DFT results

According to optB88-vdW on rev-vdW-DF2 geometries, an ordered monolayer of the sulfonic acid C8H18O3S (R-SO3H → RSO3* + ½ H2, R = octyl) on bare (110)-oriented NiAl surface (4.33 molecules per nm², 1 per cell) (remark: not checked against measurements; noisy by about 0.05 eV) has a substrate workfunction (WF) before SAM deposition of 4.91 eV.
According to BEEF-vdW on rev-vdW-DF2 geometries, an ordered monolayer of the amine C12H27N (R-NH2 → RNH2*, R = dodecyl) on pristine (111) facet of Ir (5.24 molecules per nm², 1 per cell) (remark: not checked against measurements) has a substrate workfunction (WF) before SAM deposition of 5.72 eV.
At the r2SCAN+rVV10 on rev-vdW-DF2 geometries level, an ordered monolayer of the thiol C18H38S (R-SH → RS* + ½ H2, R = octadecyl) on bare Ti(0001) (4.49 molecules per nm², 1 per cell) (remark: not checked against measurements; r2SCAN+rVV10's magnetism here may be an artefact) shows a substrate workfunction (WF) before SAM deposition of 4.62 eV.